First-principles data

crystal  system  functional  remark  initial-state O 1s core-level shift (CLS) from the mean O binding energy in the defect-free film [eV]  initial-state oxygen 1s core-electron binding energy minus that of the same atom without the defect [eV]
a-InGaZnO$_4$ cooled at a rate of 270 × 10¹² K/s  O atom (bonded to 2 Ga and 1 Zn; 2.75 Å from the defect) at interstitial H (charge -1; as H on metal; nearest metals Zn at 1.6 Å, In at 1.8 Å, Ga at 2.5 Å, Zn at 3.0 Å and In at 3.2 Å)  DFT (r2SCAN)  not checked against measurements; a learned potential made the glass; usually not the lowest form at this charge; without the cell's charged background, about 0.2 eV higher per unit of positive charge; with the core hole its sign may differ  0.14  -0.26